Q: What does r2SCAN give for Ti$_3$NiO (space group Cmcm, No. 63)?
A: The average Bader volume of Ti is 11.1 Å3, the average Bader volume of Ni is 19.9 Å3 and the average Bader volume of O is 9.9 Å3.

Task: estimate the r2SCAN result for BaMgRh$_2$ (space group R$\bar{3}$m, No. 166) (remark: metallic, and in good metals electrons carry most of the heat).
Answer: B/G 2.51, speed of sound (longitudinal) 4.00 km/s, v$_t$ 2.04 km/s, average sound speed v$_{avg}$ 2.28 km/s, T$_D$ 233 K and minimum lattice thermal conductivity 0.53 W m-1 K-1

Q: What does r2SCAN give for La$_3$AuGe$_2$ (space group Pnma, No. 62)?
A: The theoretical bandgap energy is 0.00 eV.

Task: estimate the r2SCAN result for Hf2ZrPt9 (space group P4/mmm).
Answer: N_5d(E$_F$) of Hf in states/(eV·Hf atom) 0.033, N_4d(E$_F$) of Zr in states/(eV·Zr atom) 0.046 and N_5d(E$_F$) of Pt in states/(eV·Pt atom) 0.019

Task: estimate the r2SCAN result for La$_2$YFeSn (space group P4/mmm, No. 123).
Answer: bulk elastic modulus 57 GPa

Task: estimate the r2SCAN result for AlH3 (space group Fd-3m).
Answer: mean atoms-in-molecules (AIM) charge on Al 2.38 e and mean atoms-in-molecules (AIM) charge on H -0.79 e

Q: What does r2SCAN give for TaNb6Sn (space group Pm-3)?
A: The bulk elastic modulus is 178 GPa.

Q: What does r2SCAN give for CrMn2Ir (space group P4/mmm)?
A: The N_3d(E$_F$) of Cr in states/(eV·Cr atom) is 0.31, the N_3d(E$_F$) of Mn in states/(eV·Mn atom) is 0.15 and the N_5d(E$_F$) of Ir in states/(eV·Ir atom) is 0.26.

Task: estimate the r2SCAN result for YbIn$_2$S$_4$ (space group Cccm, No. 66).
Answer: EFG V$_{zz}$ (In) -11.4 ×10²¹ V/m², EFG asymmetry parameter η at the In site 0.69, modulus of the indium nuclear quadrupole coupling e²Qq/h 213 MHz and highest ν$_{NQR}$(In) 34.0 MHz

Q: What does r2SCAN give for Pd$_3$Si (space group I$\bar{4}$, No. 82)?
A: The volume per atom is 14.3 Å³ per atom.

Q: What does r2SCAN give for Na$_4$PdP$_2$S$_8$ (space group P$\bar{1}$, No. 2)?
A: The ΔE(VB1–VB2) is 0.04 eV.

Task: estimate the r2SCAN result for Al3Ni2Er (space group P6/mmm, no. 191).
Answer: ΔE$_f$ -0.70 eV atom⁻¹

Q: What does r²SCAN+rVV10 give for AgPbI$_3$ (space group Cmc2$_1$, No. 36)?
A: The average Bader volume of Ag is 25.2 Å3, the average Bader volume of Pb is 26.7 Å3 and the average Bader volume of I is 48.0 Å3.

Task: estimate the r2SCAN result for Sc$_3$TiNi$_8$ (space group R3m, No. 160).
Answer: width of the energy range where the principal components of Re ε differ in sign 0.00 eV and interband ε$_2$ averaged over 800–2500 nm 61

Q: What does r²SCAN+U give for Fe$_{10}$O$_{11}$F$_9$ (space group Pm, No. 6)?
A: The density of states effective mass for electrons is 3.9 m_0, the N$_C$ (300 K) is 2e+20 cm^-3, the energy distance to the next-lowest conduction band with the same spin orientation is 1.49 eV, the energy separation to the opposite-spin conduction band minimum is 1.37 eV, the hole effective mass m$_p$* is 2.9 m_0 and the hole density-of-states effective mass is 4.4 m_0.

Q: What does r²SCAN+rVV10 give for C$_8$H$_{14}$O$_4$ (space group P2$_1$/c, No. 14)?
A: The E$_{hull}$ is 148 meV atom⁻¹, the cohesive energy (E$_{coh}$) is 4.49 eV atom⁻¹ and the volumetric mass density is 1.28 g/cc.